DFT results

We ran mBJ on Ta3NbN4 (C2) and found that its calculated direct gap E_g,dir is 1.003 eV.